Formula	Symmetry	System	Theory	Density of states N(E) averaged over approximately EF ± 0.4 eV [states/eV per atom]
SeSiTh	I4/mmm	Sb incorporated on the Si sublattice, 1/10 substitution	r2SCAN meta-GGA	0.202